First-principles data

Task: estimate the HSE06 result for Cd on Al's site in Al8SbAs7 (space group F-43m) (an ordered alloy, on the 16e site with 3 As + 1 Sb neighbours at a mean 2.49 Å).
Answer: closest cadmium–arsenic distance, charge state 0 2.57 Å, cadmium displacement from the lattice site in the 0 charge state 0.14 Å, closest cadmium–arsenic distance, charge state -1 2.59 Å and cadmium displacement from the lattice site in the -1 charge state 0.08 Å